DFT results

r²SCAN gives In7Pt4La3 (space group C2/m) a DOS at EF of 0.49 per eV per atom.
r2SCAN+rVV10 predicts that Ba4CrAs4 (space group P42/nmc) has an electron band mass of 1.40 m_e.
r2SCAN+rVV10 shifted to the HSE06 gap predicts that Zn(HF)2(AsF6)2 (space group P-1) has a refractive index n (λ → ∞) of 1.42, a high-frequency dielectric constant ε∞ of 2.03, a RI at 589 nm of 1.43, a long-wavelength refractive-index anisotropy of 0.027, a birefringence at a wavelength of 589 nm of 0.027 and an Abbe's number of 97.
r²SCAN gives tetragonal AgCs2F4 a 450 nm reflectance of 5 %, a 550 nm reflectance of 4 %, a 633 nm reflectance of 4 % and a 650 nm reflectance of 4 %.